TiPdGe (#62), -1.5% biaxial strain in the (100) plane | DFT (PBEsol) | calculated band gap: 0.00 eV
B2 SrO, at 10 GPa | HSE06 hybrid DFT | calculated band gap: 4.30 eV [lab value: SrO (Fm-3m) at ambient pressure: band gap = 5.7 eV]
monoclinic BaBiO3 (#12), at 6 GPa | HISS | calculated band gap: 1.52 eV
Ta3Pd2 (#139), +3% biaxial strain in the (100) plane, other dimensions held | r2SCAN meta-GGA | calculated band gap: 0.00 eV